Q: What does vdW-DF give for PtRu₂ in R32?
A: The density of states within about 0.2 eV of the Fermi energy is 1.251 states/eV per atom.

Q: What does r2SCAN meta-GGA give for CaCu2O2 in I41/amd?
A: The theoretical band gap is 1.72 eV.

Q: What does LAK give for Ga₂Cd₃O₆ in R3m (remark: doubtful: it includes the strain energy of another functional's geometry)?
A: The enthalpy of formation is -1.59 eV per atom.

Task: estimate the GFN1-xTB (tight binding) result for Ge₄Si in I4̄m2.
Answer: lowest optical phonon frequency at Γ (imaginary shown as negative) 53.13 cm-1

Q: What does PET-OMat-S (machine-learned potential) give for TaScBa₂O₆ in P4/mmm?
A: The V/N is 14.4 Å3/atom.

Task: estimate the PBE+U result for Zn₃Cd₂MgSe₆ in P31m (+2.4% uniaxial strain along [1-100]) (remark: doubtful: it includes the strain energy of another functional's geometry).
Answer: E(ε) − E(0) -2.656 meV/atom

Q: What does r²SCAN+rVV10 give for rutile VO2 in P42/mnm (-2% uniaxial strain along [001])?
A: The density of states within about 0.2 eV of the Fermi energy is 0.425 states/eV per atom, the near-E_F spin polarization is 99.98 % and the max. atomic spin moment m_s is 1.103 μB.

Task: estimate the SevenNet-0+D3(BJ) (machine-learned potential) result for AlGaN₂ in P3m1.
Answer: enthalpy of formation -1.08 eV per atom